Calculated properties

r2SCAN shifted to the HSE06 gap predicts that GeIrTe (No. 4) has a calculated onset above band gap of 0.34 eV, an onset of direct absorption at 10 per μm of 1.51 eV, a direct absorption at 589 nm of 29 per μm and an efficiency of an ideal solar cell 0.5 μm thick by direct absorption of 22.4 %.

r2SCAN+rVV10 shifted to the HSE06 gap gives Tl2NdPmSe4 (No. 10) (remark: 4f levels left out) a calculated onset above band gap of 1.02 eV, an onset of direct absorption at 10 per μm of 3.42 eV, a direct absorption at 589 nm of 0.00 per μm and an efficiency of an ideal solar cell 0.5 μm thick by direct absorption of 5.4 %.

r2SCAN+rVV10 shifted to the HSE06 gap predicts that Tl2CaO2 (No. 166) has a calculated onset above band gap of 0.13 eV, an onset of direct absorption at 10 per μm of 2.93 eV, a direct absorption at 589 nm of 0.00 per μm and an efficiency of an ideal solar cell 0.5 μm thick by direct absorption of 13.1 %.

r2SCAN+rVV10 shifted to the HSE06 gap predicts that C15H14N4O6 (No. 2) has a calculated onset above band gap of 0.05 eV, an onset of direct absorption at 10 per μm of 2.26 eV, a direct absorption at 589 nm of 0.00 per μm and an efficiency of an ideal solar cell 0.5 μm thick by direct absorption of 16.4 %.

r2SCAN shifted to the HSE06 gap predicts that Ca9Ga10Nb2Si6O42 (No. 1) has a calculated onset above band gap of 0.02 eV, an onset of direct absorption at 10 per μm of 5.65 eV, a direct absorption at 589 nm of 0.00 per μm and an efficiency of an ideal solar cell 0.5 μm thick by direct absorption of 17.0 %.

r2SCAN+rVV10 shifted to the HSE06 gap predicts that RaGdCuSe3 (No. 63) has a calculated onset above band gap of 0.70 eV, an onset of direct absorption at 10 per μm of 3.21 eV, a direct absorption at 589 nm of 0.00 per μm and an efficiency of an ideal solar cell 0.5 μm thick by direct absorption of 8.1 %.

r2SCAN+rVV10 shifted to the HSE06 gap gives Ca3AlAs3 (No. 64) a calculated onset above band gap of 0.45 eV, an onset of direct absorption at 10 per μm of 2.53 eV, a direct absorption at 589 nm of 1.4 per μm and an efficiency of an ideal solar cell 0.5 μm thick by direct absorption of 18.4 %.

r2SCAN+U shifted to the HSE06 gap gives CsCdUI6 (P312) a calculated onset above band gap of 0.11 eV, an onset of direct absorption at 10 per μm of 2.34 eV, a direct absorption at 589 nm of 0.00 per μm and an efficiency of an ideal solar cell 0.5 μm thick by direct absorption of 7.8 %.

r2SCAN shifted to the HSE06 gap predicts that Ti2Pd2AlSb (I-42d) has a calculated onset above band gap of 0.21 eV, an onset of direct absorption at 10 per μm of 1.45 eV, a direct absorption at 589 nm of 78 per μm and an efficiency of an ideal solar cell 0.5 μm thick by direct absorption of 23.8 %.

r2SCAN+U shifted to the HSE06 gap predicts that CuV2(P2O7)2 (No. 14) has a calculated onset above band gap of 0.03 eV, an onset of direct absorption at 10 per μm of 2.60 eV, a direct absorption at 589 nm of 0.00 per μm and an efficiency of an ideal solar cell 0.5 μm thick by direct absorption of 9.0 %.

r2SCAN+rVV10 shifted to the HSE06 gap predicts that Ag2TeSe2S (No. 9) has a calculated onset above band gap of 0.09 eV, an onset of direct absorption at 10 per μm of 1.46 eV, a direct absorption at 589 nm of 41 per μm and an efficiency of an ideal solar cell 0.5 μm thick by direct absorption of 29.4 %.

r2SCAN+rVV10 shifted to the HSE06 gap gives C18H20N6O10 (No. 5) a calculated onset above band gap of 0.17 eV, an onset of direct absorption at 10 per μm of 3.05 eV, a direct absorption at 589 nm of 0.00 per μm and an efficiency of an ideal solar cell 0.5 μm thick by direct absorption of 3.7 %.